DFT results

Task: estimate the HSE06 result for a defect pair of a substitutional Se impurity and a substitutional Au impurity in Si (charge 0, spin 1/2, about Cs symmetry, nucleus: Se with 3 Si at 2.42 Å and 1 Au at 2.76 Å, part of the defect, 2.76 Å from the atom with the most spin) (remark: sensitive to the k-mesh; rough, as it's sensitive to the k-mesh; the isotropic part lacks core polarization; in a test radical the isotropic part was over 25% off the all-electron value).
Answer: principal value of A(⁷⁷Se) with the smallest absolute value -9.72 MHz, principal value of A(⁷⁷Se) of intermediate magnitude -14.1 MHz and principal ⁷⁷Se hyperfine coupling constant (largest in magnitude) -16.6 MHz